Q: What does ωB97M-V/SMD//B3LYP-D4 give for the second intermediate in the aqueous cleavage of the Si-O bond of SiF3-OSi(NH2)3 (a cluster model of silicon oxynitride) by HF with H3O⁺ (3 further explicit waters, etchant at 1 mol/L, its parts already together, associative path; at this point: adduct)?
A: The Si(central)–O(leaving) Wiberg index is 0.52, the partial charge on the central Si from IAO population analysis is 1.98 e and the partial charge on the leaving oxygen from intrinsic atomic orbital analysis is -1.01 e.

Q: What does ωB97M-V/SMD//B3LYP-D4 give for the second transition state in the aqueous cleavage of the Si-O bond of Si(OH)3-OSiH3 (a cluster model of SiO2) by OH⁻ with N(CH3)4⁺ (3 further explicit waters, etchant at 1 mol/L, its parts already together, associative path; at this point: Si-O breaks)?
A: The Si(central)–O(leaving) Wiberg index is 0.24, the partial charge on the central Si from IAO population analysis is 1.88 e and the partial charge on the leaving oxygen from intrinsic atomic orbital analysis is -1.06 e.

Q: What does ωB97M-V/SMD//B3LYP-D4 give for the fourth intermediate in the aqueous cleavage of the Si-O bond of SiF3-OPO(OH)2 (a cluster model of phosphosilicate glass) by HF2⁻ (3 further explicit waters, etchant at 1 mol/L, associative path; at this point: adduct)?
A: The Si(central)–O(leaving) Wiberg index is 0.63, the partial charge on the central Si from IAO population analysis is 2.06 e and the partial charge on the leaving oxygen from intrinsic atomic orbital analysis is -0.98 e.

Q: What does ωB97M-V/SMD//B3LYP-D4 give for the second intermediate in the aqueous cleavage of the Si-O bond of Si(OH)2F-OSiH3 (a cluster model of SiO2) by water (helped by acetic acid) (3 further explicit waters, etchant at 1 mol/L, associative path; at this point: adduct)?
A: The Si(central)–O(leaving) Wiberg index is 0.67, the partial charge on the central Si from IAO population analysis is 1.91 e and the partial charge on the leaving oxygen from intrinsic atomic orbital analysis is -1.02 e.